First-principles data

optB88-vdW//rev-vdW-DF2 predicts that chlorine loss from adsorbed SiCl2N(CH3)2 (SiCl2N(CH3)2* → SiClN(CH3)2* + Cl*) on the Mo/Si-terminated (110) slab of tetragonal MoSi2 (remark: not checked against measurements) has a reaction energy for separately adsorbed reactants and products of -0.26 eV.

RPBE//rev-vdW-DF2 predicts that surface reaction Si3H8* → SiH3SiH2* + SiH3* over Si-terminated tetragonal WSi2(112) pre-covered by 4.0 adsorbed N(CH3)2 per square nanometre (1.24 nm² cell) (remark: not checked against measurements) has a reaction energy for separately adsorbed reactants and products of 0.58 eV.

RPBE//rev-vdW-DF2 gives *CHCHCH → *CHCHC + *H on NiAl(100) (Al-terminated) (remark: not checked against measurements) a reaction energy for separately adsorbed reactants and products of 1.14 eV.

rev-vdW-DF2//r²SCAN+rVV10 gives the reaction O-SiH2(NEt2)* + H2O2 → O-SiH2(OOH)* + HNEt2 (co-reactant's ligand exchange; following O-H* + SiH2(NEt2)2 → O-SiH2(NEt2)* + HNEt2; the grafted Si is bonded to one O of the surface) on SiO2(101) (α-cristobalite, 4.9 single silanols/nm²) (1.63 nm² cell) (remark: not checked against measurements; other bonds change too) a reaction energy with reactants and products at infinite separation of -0.23 eV, a reaction energy ΔEr before product desorption, referenced to the separated reactants of -1.04 eV and a volatile by-product desorption energy of 0.82 eV.

rev-vdW-DF2 gives the reaction HCOOH* → HCO* + OH* on Ir(111) precovered with 7.8 CO per nm² (1.03 nm² cell) (remark: not checked against measurements; the layer rearranges into a higher form than its reference, and a lower one may exist) a reaction energy for separately adsorbed reactants and products of 0.46 eV.

ωB97M-V//r²SCAN+rVV10 predicts that the etch step (*N)2SiF2 + HF(g) + HF(g) → (*N)SiF3 + *NH + HF(g) (HF breaking the Si-N back bond, with a second HF as the proton's relay; once the site has reacted with 1 HF; the site also has a dative bond to *NH2) on β-Si3N4(0001) passivated by 6.0 NH2 and 6.0 NH per nm² (1.50 nm² cell) (remark: not checked against measurements) has a ΔE (separated reactants → separated products) of -0.71 eV and a ΔE from separated reactants to adsorbed products, prior to desorption of -1.23 eV.

rev-vdW-DF2 on r²SCAN+rVV10 geometries predicts that the reaction Ga-O + NH3 → Ga-NH2 + H-O of one molecule with one Ga-O bond in amorphous InGaZnO4 (at one 1.91 Å bond picked for a low transition state, with the attacked Ga bonded to 5 O, and the leaving O to 2 Ga and 1 In at angles of 104° and 105° to the bond) (remark: the same calculation in r2SCAN+rVV10 missed its lab check on reaction energies; a learned potential made the glass; other bonds change too; the search is unsure in glasses with a metal) has a net reaction energy E_rxn (reference: molecule in vacuum and empty glass matrix, negative values favorable) of 0.34 eV.

r²SCAN+rVV10//rev-vdW-DF2 gives the fragmentation of surface-bound Ni(CH2CHCH2)(CH2CHCH) into Ni(CH2CHCH2) and CH2CHCH adsorbates on NiSi(010) (Ni and Si in the terminating layer, unit cell edges b < a < c) (remark: this method puts whole depositions too far uphill) a reaction energy for separately adsorbed reactants and products of -1.19 eV.

RPBE//rev-vdW-DF2 predicts that the reaction HfCp(NH)* → Hf(NH)* + (Cp)* on Hf/N-terminated HfN(100) (remark: this method puts whole depositions too far uphill) has a reaction energy for separately adsorbed reactants and products of 1.30 eV.

r²SCAN+rVV10//rev-vdW-DF2 gives the reaction CH2CHCC* → CHCHCC* + H* on Al-terminated Ni2Al3(10-11) (remark: not checked against measurements) a reaction energy for separately adsorbed reactants and products of 0.30 eV.

rev-vdW-DF2 on r²SCAN+rVV10 geometries predicts that the reaction Si-N + HBr → Si-Br + H-N of one molecule with one Si-N bond in amorphous Si52N56H16 (a model of Si-rich SiN:H at 13 at.% H concentration) (at one 1.78 Å bond picked for a low transition state, with the attacked Si bonded to 3 N and 1 Si, and the leaving N to 3 Si at angles of 103° and 113° to the bond) (remark: the same calculation in r2SCAN+rVV10 missed its lab check on reaction energies; the glass is a bond-switching model; the attacked bond doesn't fully break) has a net reaction energy E_rxn (reference: molecule in vacuum and empty glass matrix, negative values favorable) of -0.68 eV.

optB88-vdW//rev-vdW-DF2 gives the dissociation of adsorbed CH3OH into adsorbed CH3 and adsorbed OH on Ru(10-15) bearing 1.8 acetylacetonate ligands per nm² (1.69 nm² cell, acac: acetylacetonate) (remark: not checked against measurements) a reaction energy for separately adsorbed reactants and products of -0.98 eV.

RPBE//rev-vdW-DF2 gives the reaction AlCl3* + CuCl* → AlCl4* + Cu* on Al/Cu-terminated θ-CuAl2(101) (remark: this method puts whole depositions too far uphill) a reaction energy for separately adsorbed reactants and products of 0.30 eV.

optB88-vdW//rev-vdW-DF2 predicts that the reaction TaCp(NH)* → TaCpN* + H* on N-terminated ε-TaN(10-11) (remark: this method puts whole depositions too far uphill) has a reaction energy for separately adsorbed reactants and products of -0.73 eV.

rev-vdW-DF2 gives Mo(PF3)* → Mo* + PF3* on the Mo/N-terminated β-Mo2N(001) surface (remark: this method puts whole depositions too far uphill) a reaction energy for separately adsorbed reactants and products of 0.26 eV.

PBE0-D3(BJ) on r²SCAN+rVV10 geometries predicts that the reaction Si-C + HCl → Si-Cl + H-C of one molecule with one Si-C bond in amorphous SiOCN with 11% H (modelled as Si40O40N18C10H14) (at one 1.98 Å bond picked for a low product, with the attacked Si bonded to 2 O, 1 N and 1 C, and the leaving C to 2 H and 2 Si at angles of 97°, 109° and 140° to the bond) (remark: the same calculation in r2SCAN+rVV10 missed its lab check on reaction energies; the glass is a bond-switching model) has a net reaction energy E_rxn (reference: molecule in vacuum and empty glass matrix, negative values favorable) of -2.92 eV.

optB88-vdW//rev-vdW-DF2 gives the reaction Al(N(CH3)2)(CH3)* → Al(N(CH3)2)* + CH3* on Al-terminated D023-ZrAl3(110) (remark: this method puts whole depositions too far uphill) a reaction energy for separately adsorbed reactants and products of 0.67 eV.

r²SCAN+rVV10 gives the reaction Ge-S + NH3 → Ge-NH2 + H-S of one molecule with one Ge-S bond in amorphous GeS2 network (lowest found in a search over such bonds) (remark: this method missed its lab check on reaction energies; a learned potential made the glass; includes a settling of the glass itself) a net reaction energy E_rxn (reference: molecule in vacuum and empty glass matrix, negative values favorable) of -0.91 eV.

optB88-vdW//rev-vdW-DF2 predicts that the reaction AlH(CH3)2* → Al(CH3)2* + H* on Al-terminated RuAl(100) precovered with 1.9 dmbd per nm² (1.61 nm² cell, dmbd: 2,3-dimethylbutadiene) (remark: this method puts whole depositions too far uphill; the program warned about an electronic state) has a reaction energy for separately adsorbed reactants and products of 0.47 eV.

rev-vdW-DF2 predicts that the reaction SiHCl* → SiH* + Cl* on Rh(100) (remark: not checked against measurements) has a reaction energy for separately adsorbed reactants and products of -1.25 eV.

r²SCAN+rVV10//rev-vdW-DF2 gives the reaction NH3* → NH2* + H* on Mo(321) precovered with 10.8 F per nm² (1.11 nm² cell) (remark: not checked against measurements) a reaction energy for separately adsorbed reactants and products of -0.30 eV.

optB88-vdW//rev-vdW-DF2 gives the reaction Cu(CH3N(CH3)CH2C(CH3)O)(dmap)* → Cu(dmap)* + CH3N(CH3)CH2C(CH3)O* on Al/Cu-terminated η2-CuAl(001) (axes b < c < a) (dmap: 1-dimethylamino-2-propoxide) (remark: this method puts whole depositions too far uphill) a reaction energy for separately adsorbed reactants and products of -1.13 eV.

rev-vdW-DF2 on r²SCAN+rVV10 geometries predicts that the reaction Si-O + HBr → Si-Br + H-O of one molecule with one Si-O bond in amorphous MgSiO3 network (at one 1.61 Å bond picked as typical, with the attacked Si bonded to 4 O, and the leaving O to 1 Si and 2 Mg at angles of 112° and 125° to the bond) (remark: the same calculation in r2SCAN+rVV10 missed its lab check on reaction energies; a learned potential made the glass; other bonds change too; the search is unsure in glasses with a metal; the molecule splits at another bond first; counted from a lower form of the glass) has a net reaction energy E_rxn (reference: molecule in vacuum and empty glass matrix, negative values favorable) of 1.43 eV.

r²SCAN+rVV10//rev-vdW-DF2 predicts that SiBr3Cl* → SiBr2Cl* + Br* on the Sc/Si-terminated ScSi(010) surface (lattice constants c < a < b) (remark: not checked against measurements) has a reaction energy for separately adsorbed reactants and products of -1.50 eV.